Computed values

With PET-OMAD-S+D3(BJ) (machine-learned potential), we obtain for a neutral Se-on-Sn antisite (next to 6 S) in TiSn3S7Se (Cm) (24-atom cell, from the pure elements) an E_form of 1.87 eV.
With RPBE, we obtain for the (11-20) surface of PbSiGe2 (R3m) (8.5 Å film) (remark: doubtful: it includes the strain energy of another functional's geometry) a surface energy per unit area of 0.45 J/m2.
With WC, we obtain for a neutral missing Hf atom in a sheet of HfSSe (supercell size: 36 atoms, reference: pure elements) (remark: doubtful: it includes the strain energy of another functional's geometry) an E_form of 7.48 eV.
Calculations on Cu2Zn(100) (#139) (5.3 Å thick film) with PET-OMat-S (machine-learned potential) yield a surface energy per unit area of 1.37 J/m2.
Calculations on AlMg (#166) with rev-vdW-DF2 yield a second-order elastic constant C33 of 94.31 GPa, a second-order elastic constant C44 of 26.70 GPa, a Poisson's ratio (Voigt–Reuss–Hill average) of 0.284, a speed of sound (longitudinal, polycrystalline) of 6.081 km s⁻¹, a polycrystalline transverse sound velocity of 3.338 km s⁻¹ and a Debye temperature from elastic constants of 408.1 K.
Calculations on InNi2Sb (#31) with PBEsol yield a density of states within about 0.2 eV of the Fermi energy of 0.388 states/eV per atom.
With PBE+D3(BJ), we obtain for a sheet of VSnS4 (P2/m) (1 layer) a mean nearest-neighbor separation of 2.415 Å, a thickness t measured between outermost atomic centres of 2.895 Å, a unit-cell parameter a of 3.429 Å and a lattice constant b of 6.223 Å.
With PBEsol, we obtain for FeMo2(11-20) (#164) (8.7 Å thick film) a mean nearest-neighbor separation of 2.576 Å, a z_max − z_min of the slab's atomic positions of 6.439 Å and a minimum distance between any two atoms of 2.576 Å.
With PBEsol, we obtain for a neutral missing Sn atom in O6Si2Sn (#5) (supercell size: 36 atoms, reference: pure elements) an E_form of 12.12 eV.
With PBE, we obtain for chalcopyrite As2CdGe (remark: doubtful: it includes the strain energy of another functional's geometry) a heat of formation of -0.08 eV/atom. When As2CdGe (I-42d) is measured, the formation enthalpy is -64.8 kJ/mol.
With revTPSS, we obtain for Al4TaTi (#38) a density of states within about 0.4 eV of the Fermi energy of 0.432 states/eV per atom.
Calculations on a neutral Ag vacancy (next to 12 Ag) in Ag3In (P-3m1) (36-atom cell) with r2SCAN yield a mean outward relaxation of the nearest neighbours around the defect of -0.035 Å and a greatest distance moved by any host atom of 0.066 Å.